Calculated properties

SCAN run on ordered Sc0.5In0.5N (P4/nmm, tetragonal) finished: hole mass (harmonic mean over directions) = 0.500 m_e
rMGGAC run on MgCdHgS3 (Imm2, orthorhombic) finished: hole mass (harmonic mean over directions) = 0.518 m_e
GFN1-xTB (tight binding) run on B2NP (P-4m2, tetragonal) finished: hole mass (harmonic mean over directions) = 0.439 m_e, shear modulus (Hill average) = 191.6 GPa, Young's modulus (Hill average) = 454.6 GPa, elastic constant C11 = 524.6 GPa, elastic constant C12 = 59.19 GPa
optB86b-vdW run on Rb2CAs2 (C2/m, monoclinic) (remark: doubtful) finished: hole mass (harmonic mean over directions) = 1.069 m_e